GGA-PBE run on MgW (Cmmm), Cd_Mg, 1-in-18 doping, with -1% equibiaxial strain parallel to (010) finished: electronic density of states near the Fermi level (within about 0.4 eV) = 0.548 states/eV per atom
GGA-PBEsol run on ordered Mg₀.₅Zn₀.₅GeO₃ (R3), Si_Ge (site 2 of 2), 1 out of 8 finished: lattice parameter along the a axis = 4.951 angstrom, cell parameter along the c axis = 13.82 angstrom, doped-site bond distance d_avg, averaged over the 6 nearest neighbours = 1.821 angstrom, lattice volume change on a per-atom basis = -1.157 %
GGA-PBEsol run on (110) thortveitite-type YPS surface, 16.1 Å thick film finished: E_vac − E_CBM = 2.11 eV
GGA-PBE run on chalcopyrite zinc germanium diphosphide (I4̄2d), v_P⁰, 32 atoms/cell finished: average outward displacement of the defect's nearest neighbors = 0.056 angstrom, largest displacement of a host atom = 0.410 angstrom